DFT results

| formula | space group | case | method | surface energy per unit area [J/m^2] |
|---|---|---|---|---|
| Be2PtPd | Fm-3m | (110)-oriented surface | DFT-PBE | 1.6 |